Computed values

Within PET-OMAD-S (machine-learned potential), Cs3Rb2AuSbP [R3m] is found to have a shear modulus (Hill average) of 8.00 GPa, a Young's modulus (Hill average) of 20.71 GPa, an elastic constant C11 of 29.25 GPa, an elastic constant C12 of 14.81 GPa, an elastic constant C13 of 5.28 GPa and an elastic constant C33 of 41.71 GPa.
CsMg2Cd2As3 [Pmmm] was studied in PET-MAD-S 1.6 (machine-learned potential), where its shear modulus (Hill average) equals 20.55 GPa, its Young's modulus (Hill average) equals 50.71 GPa, its Poisson's ratio (Hill average) equals 0.234, its longitudinal speed of sound in a polycrystal equals 3.511 km/s, its transverse speed of sound in a polycrystal equals 2.069 km/s and its elastic Debye temperature equals 226.7 K.
Fe5Co2Pt [I-4m2] was studied in MACE-MPA-0 (machine-learned potential), where its shear modulus (Hill average) equals 76.04 GPa, its Young's modulus (Hill average) equals 202.2 GPa, its Poisson's ratio (Hill average) equals 0.330, its longitudinal speed of sound in a polycrystal equals 5.489 km/s, its transverse speed of sound in a polycrystal equals 2.766 km/s and its elastic Debye temperature equals 399.3 K.
Ni2AgIn4 [R-3m] was studied in SevenNet-0 (machine-learned potential), where its shear modulus (Hill average) equals 18.54 GPa, its Young's modulus (Hill average) equals 51.33 GPa, its elastic constant C11 equals 92.70 GPa, its elastic constant C12 equals 60.70 GPa, its elastic constant C13 equals 63.75 GPa and its elastic constant C33 equals 106.2 GPa.
Within MACE-MPA-0 (machine-learned potential), Ti2TaAlIr4Ru8 [Fmm2] is found to have a shear modulus (Hill average) of 111.0 GPa, a Young's modulus (Hill average) of 292.9 GPa, a Poisson's ratio (Hill average) of 0.320, a longitudinal speed of sound in a polycrystal of 5.590 km/s, a transverse speed of sound in a polycrystal of 2.879 km/s and an elastic Debye temperature of 392.9 K.
CsIrS2 [P63/mmc] was studied in PET-OMat-S (machine-learned potential), where its shear modulus (Hill average) equals 33.98 GPa, its Young's modulus (Hill average) equals 86.19 GPa, its elastic constant C11 equals 135.8 GPa, its elastic constant C12 equals 45.95 GPa, its elastic constant C13 equals 36.44 GPa and its elastic constant C33 equals 74.88 GPa.
LuSbO3 [R3m] was studied in r2SCAN meta-GGA, where its shear modulus (Hill average) equals 28.98 GPa, its Young's modulus (Hill average) equals 77.41 GPa, its Poisson's ratio (Hill average) equals 0.336, its longitudinal speed of sound in a polycrystal equals 4.141 km/s, its transverse speed of sound in a polycrystal equals 2.060 km/s and its elastic Debye temperature equals 268.9 K.
TaIr [Cmcm] was studied in MACE-MPA-0 (machine-learned potential), where its shear modulus (Hill average) equals 63.33 GPa, its Young's modulus (Hill average) equals 176.3 GPa, its Poisson's ratio (Hill average) equals 0.392, its longitudinal speed of sound in a polycrystal equals 4.338 km/s, its transverse speed of sound in a polycrystal equals 1.827 km/s and its elastic Debye temperature equals 242.5 K.